First-principles data

The point defect Oᵢ in Sc₁₁Nb₃O₂₄ (#1) was studied in r2SCAN with HSE06 band edges, where its zero-phonon line (ZPL) for electron capture at q = +1 equals 3.67 eV, its Franck-Condon shift d_FC for capture of an electron by a center of charge +1 equals 0.90 eV, its avg. phonon energy (e⁻ capture at q = +1) equals 69 meV, its classical NMP barrier (e⁻ capture, initial charge state +1) equals 2.13 eV, its E_em (radiative e⁻ capture, initial charge +1) equals 2.77 eV and its emission bandwidth at 300 K for electron capture by a center of charge +1 equals 0.63 eV.

NaFe(SO₄)₂ (#12) (for T = 300 K) was studied in r2SCAN+U, where its frequency at 90% cumulative lattice thermal conductivity equals 264 1/cm.

Within r2SCAN+rVV10 shifted to the HSE06 gap, CsAuBr₂Cl (#139) is found to have a direct absorption coefficient at 589 nm of 40 per μm.

FeCo₅Pt₆ (#71) was studied in r2SCAN meta-GGA, where its principal EFG component V_zz at the Fe site equals -1.22 ×10²¹ V/m².

K3Li2AlF9 (P-3m1) was studied in HSE06 hybrid DFT, where its calculated band gap E_g equals 0.2 eV.

Gd₂Tl (#194) was studied in r2SCAN meta-GGA, where its lowest bulk plasmon energy equals 10.96 eV.

PdCr₆S₈ (#148) was studied in r2SCAN with spin–orbit coupling, where its Cr orbital moment for magnetization along the c axis equals -0.013 μ_B and its orbital contribution to the Cr magnetic moment with spins oriented along the a axis equals -0.014 μ_B.

Within r2SCAN with spin–orbit coupling, InTaO3 (C2/m) is found to have an intrinsic carrier concentration at 900 K of 1.1e+15 cm⁻³.

La2Si2O7 (P21/c) was studied in GW (G0W0 from r2SCAN), where its calculated E_g^dir equals 7.30 eV, its calculated SOC-corrected band gap equals 7.18 eV and its calculated direct band gap with SOC equals 7.30 eV.

Within r2SCAN meta-GGA, La2Rh2Au3 (C2/m) is found to have an electric field gradient asymmetry η at the lanthanum nucleus of 0.06.

Within r2SCAN+rVV10 with dielectric-dependent hybrid r2SCAN band edges, InAs(100) with a MgGeAs₂(001) overlayer (remark: not checked against measurements) is found to have a valence-band offset (MgGeAs₂ minus InAs) of -0.31 eV.

Within r2SCAN with spin–orbit coupling, MnPd₇ (#65) is found to have an orbital contribution to the Mn magnetic moment with spins oriented along the a axis of 0.015 μ_B and a m_orb(Mn) for M ∥ b of 0.015 μ_B.

Within r2SCAN meta-GGA, SrPtWO6 (P312) is found to have an rms thermal displacement of Sr atoms parallel to c at 298 K of 0.079 Å, a u_rms,⊥c(Sr, 298 K) of 0.098 Å, an rms thermal displacement of Pt atoms parallel to c at 298 K of 0.078 Å, a u_rms,⊥c(Pt, 298 K) of 0.063 Å, an rms thermal displacement of W atoms parallel to c at 298 K of 0.084 Å and a u_rms,⊥c(W, 298 K) of 0.067 Å.

MnNiCu₂ (#119) was studied in r2SCAN with spin–orbit coupling, where its Mn orbital moment for magnetization along the c axis equals 0.013 μ_B and its orbital contribution to the Mn magnetic moment with spins oriented along the a axis equals 0.015 μ_B.

Ba3ScHf2O9 (P-3m1) was studied in r2SCAN meta-GGA, where its magnetic Curie temperature equals 72 K, its spin wave stiffness parameter D_sw equals 612 meV Å² and its exchange stiffness parameter equals 1.1 pJ/m.

Within r2SCAN meta-GGA, the 193Ir Mössbauer spectrum of Ca2Co2RhIr2B4 (Fmmm) is found to have an Ir quadrupole splitting of 6.09 mm/s, a principal EFG component V_zz at the Ir site of 38.6 ×10²¹ V/m² and an electric field gradient asymmetry η at the iridium nucleus of 0.38.

C₁₇H₁₁Cl₂N₃O (#2) was studied in r2SCAN+rVV10 shifted to the HSE06 gap, where its Abbe number V_d equals 8.4.

Within HSE06 with spin–orbit coupling, Ba₂Mg₂Sb₃ (#12) is found to have a thermopower S at 300 K (undoped, direction of third-highest electrical conductivity) of 14 uV/K.

Within r2SCAN meta-GGA, Y₃SnN (#63) is found to have an electric field gradient asymmetry η at the tin nucleus of 0.34, a principal EFG component V_zz at the N site of -0.25 ×10²¹ V/m², an electric field gradient asymmetry η at the nitrogen nucleus of 0.98, a size of the N NMR quadrupolar coupling C_Q of 0.124 MHz and a max. NQR freq. (N) of 0.123 MHz.

SrAuIn (#187) was studied in r2SCAN meta-GGA, where its size of the Au NMR quadrupolar coupling C_Q equals 479 MHz and its max. NQR freq. (Au) equals 240 MHz.

The point defect Al_Zn in MgZn₂N₂ (#164) (μ_i fixed by the host's decomposition phases) was studied in r2SCAN with HSE06 band edges, where its ΔE_f(q = +1) with the Fermi energy at the VBM equals -0.58 eV.

LiYb₂Cl₅ (#15) was studied in GW (G0W0 from r2SCAN), where its calculated band gap E_g equals 3.9 eV.

The 193Ir Mössbauer spectrum of SrIrCuAl₅ (#44) was studied in r2SCAN meta-GGA, where its Ir quadrupole splitting equals 0.97 mm/s, its principal EFG component V_zz at the Ir site equals 6.14 ×10²¹ V/m² and its electric field gradient asymmetry η at the iridium nucleus equals 0.39.

Within r2SCAN+rVV10 shifted to the HSE06 gap, Y₂SiAt₂ (#166) is found to have a direct absorption coefficient at 589 nm of 30 per μm.